First-principles data

We ran PBEsol on the Ag_In defect in bixbyite In2O3 [Ia-3] (C2-symmetric In site, neutral) and found that its Ag–O interatomic distance (2 closest O neighbours) is 2.00 Å, its Ag–O stretching force constant for the 2 nearest O neighbors is 11.1 eV/Å², its interatomic distance r(Ag–O) to the 3rd through 4th closest O atoms is 2.12 Å, its spring constant for stretching between silver and the 3rd to 4th closest oxygen atoms is 4.9 eV/Å², its Ag–O distance (5th to 6th nearest O atoms) is 2.51 Å and its k_stretch(Ag–O) for the 5th–6th nearest O is 0.6 eV/Å².